DFT results

1. SiGe7 [P-4m2, no. 115], pressurized to 2 GPa: r2SCAN (remark: without LO-TO splitting) highest phonon wavenumber at q = 0 (without LO–TO splitting) 409 1/cm
2. MoSbF6 [R-3, no. 148]: PBEsol (remark: without LO-TO splitting) highest phonon wavenumber at q = 0 (without LO–TO splitting) 540 1/cm
3. BaNiSn2 [R-3m, no. 166], fixed BaPdSn2 cell: r2SCAN (remark: without LO-TO splitting) highest phonon wavenumber at q = 0 (without LO–TO splitting) 141 1/cm
4. Pt6CdAg3 [Pm, no. 6], (010) plane strained biaxially by +2.25%, remaining dimensions unchanged: PBEsol (remark: without LO-TO splitting) highest phonon wavenumber at q = 0 (without LO–TO splitting) 190 1/cm
5. Hf2N2S [Immm, no. 71]: r2SCAN (remark: without LO-TO splitting) highest phonon wavenumber at q = 0 (without LO–TO splitting) 688 1/cm
6. L12 HfIr3: HSEsol (remark: without LO-TO splitting) highest phonon wavenumber at q = 0 (without LO–TO splitting) 184 1/cm
7. Ca4TeSeF4 [Cmmm, no. 65], (001) biaxial strain, ε = +3%: PBEsol (remark: without LO-TO splitting) highest phonon wavenumber at q = 0 (without LO–TO splitting) 373 1/cm
8. In5AlAs6 [P3m1, no. 156], uniaxially strained by -1.5% along [1-100]: r2SCAN (remark: without LO-TO splitting) highest phonon wavenumber at q = 0 (without LO–TO splitting) 357 1/cm